GeHfN8Sn4 [Pm]
functional: HSE06
remark: doubtful: it includes the strain energy of another functional's geometry
mixing energy relative to GeSn5N8 and GeHf5N8 in the Pm structure: 14.06 meV atom⁻¹